{"compound": "NaYPO4F", "space_group": "C2/m", "method": "r2SCAN", "rms displacement at 298 K (P, a) [Å]": 0.066, "rms displacement at 298 K (P, b) [Å]": 0.067, "rms displacement at 298 K (P, c) [Å]": 0.060, "rms displacement at 298 K (O, a) [Å]": 0.096, "rms displacement at 298 K (O, b) [Å]": 0.103, "rms displacement at 298 K (O, c) [Å]": 0.088}
{"compound": "InCuTeS", "space_group": "I212121", "method": "r²SCAN+rVV10", "rms displacement at 298 K (Cu, a) [Å]": 0.136, "rms displacement at 298 K (Cu, b) [Å]": 0.139, "rms displacement at 298 K (Cu, c) [Å]": 0.133, "rms displacement at 298 K (In, a) [Å]": 0.117, "rms displacement at 298 K (In, b) [Å]": 0.112, "rms displacement at 298 K (In, c) [Å]": 0.114}